Simulation summary

Crystal & Symmetry & Case & Theory & Electron affinity [eV] \\
\hline
cubic Na$_2$Te(110) surface & Fm$\bar{3}$m, No. 225 & 10.2 Å thick film & DFT-PBEsol & 2.6 \\